Be₃Nb in R3̄m, No. 166, vanadium substitutional on Nb (16-fold site), 1 in 12 / LAK / density of electronic states g(E) within roughly 0.4 eV on either side of the Fermi level 0.264 states/eV per atom
fluorite-type PtSn₂ / rev-vdW-DF2 / density of electronic states g(E) within roughly 0.4 eV on either side of the Fermi level 0.376 states/eV per atom